DFT results

According to DFT (r2SCAN), Nb2 Zr1 (P3̄m1) has a volume per atom of 19.5 Å3/atom.
At the hybrid DFT (HSE06) level, Cl6 Sr1 Ti1 (R3̄) shows a calculated minimum direct band gap of 3.49 eV.
At the DFT (r2SCAN) level, N2 Na1 V1 (I4̄2d) shows a volume per atom of 13.4 Å3/atom.
According to r2SCAN+rVV10, Na1 O6 U1 V1 (Cmcm) has a formation enthalpy of -2.85 eV per atom.
According to DFT (r2SCAN), Cs1 Cu1 O3 Se1 (P2₁/m) has a volume per atom of 19.9 Å3/atom.
At the DFT (r2SCAN) level, lead metasilicate (PbSiO₃) (P2/c) shows a formation enthalpy of -2.37 eV per atom. Experimentally, it has a formation enthalpy of -273.83 kcal/mol (alamosite).
At the r2SCAN+rVV10 level, NbS2Cl2 (C2/m) shows a theoretical density of 3.50 g/cc, a formation energy with respect to competing phases of -52 meV/atom and an E_coh of 4.39 eV per atom. Experimentally, it has a density of 3.45 g/cm³ (monoclinic, X-ray density).
At the vdW-DF3-opt2 level, Ge2 Pb1 S3 (Cmc2₁) shows a formation enthalpy of -0.38 eV per atom.